Computed values

DFT-PBEsol gives the (1 1 0) face of zinc-blende gallium(III) antimonide in F-43m (4.3 Å slab) a conduction band minimum below the vacuum level of 3.93 eV. Experiment gives it an electron affinity of 4.06 eV (single crystal, (110) face, photoelectric threshold minus gap). DFT-PBEsol predicts that the (0 1 0) face of monoclinic ordered GeS0.2Te0.8 in Cm (6.1 Å slab) has a conduction band minimum below the vacuum level of 4.27 eV.